First-principles data

According to r2SCAN, the (100) CuUSb2 surface in P4/nmm, tetragonal (film 6.4 angstroms in thickness) (remark: doubtful: it includes the strain energy of another functional's geometry) has a γ_surf of 0.86 J/m^2. At the LDA level, the (11-20) Zn3CdS4 surface in R3m, rhombohedral (film 5.8 angstroms in thickness) (remark: doubtful: it includes the strain energy of another functional's geometry) shows a γ_surf of 0.58 J/m^2. According to r2SCAN, the (010) surface of Mg2Cd2STe3 in Cm (4.4 Å film) has a γ_surf of 0.30 J/m^2. At the PBEsol level, the (100) Si2CGe surface in C2, monoclinic (film 12.0 angstroms in thickness) shows a γ_surf of 1.15 J/m^2. According to PBEsol, the (100) Zr6B2CS3 surface in C2/m, monoclinic (film 15.0 angstroms in thickness) has a γ_surf of 1.34 J/m^2. According to MACE-MPA-0 (machine-learned potential), the (010) InTi3N surface in C2/m, monoclinic (film 4.1 angstroms in thickness) has a γ_surf of 1.45 J/m^2. According to PBEsol, the (001) surface of TiCoAl in Cmcm (8.0 Å film) has a γ_surf of 2.16 J/m^2. According to WC, the (0001) Ni2Co surface in P-3m1, trigonal (film 18.0 angstroms in thickness) has a γ_surf of 2.45 J/m^2. At the r2SCAN level, the (001) surface of Na2AgCl3 in Immm (11.7 Å film) shows a γ_surf of 0.37 J/m^2. According to r2SCAN, the (11-20) surface of Hf2VCN2 in P3m1 (4.7 Å film) has a γ_surf of 3.14 J/m^2. According to HSE06, the (001) Nb3TaO8 surface in Immm, orthorhombic (film 7.0 angstroms in thickness) (remark: doubtful: it includes the strain energy of another functional's geometry) has a γ_surf of 1.16 J/m^2. According to SevenNet-0 (machine-learned potential), the (100) Mn2LaGeSi surface in I4mm, tetragonal (film 4.0 angstroms in thickness) has a γ_surf of 1.35 J/m^2.